## Si-I, Ge substitutional paired with the F interstitial (Ge_Si–F_i), defect charge +1, near-Cs geometry, strictly C1
PBEsol at r2SCAN's lattice results
mean bond length d_F–Si from the defect F to its 2 nearest Si atoms (64-atom host supercell, 1×1×1 k-mesh): 1.772 angstrom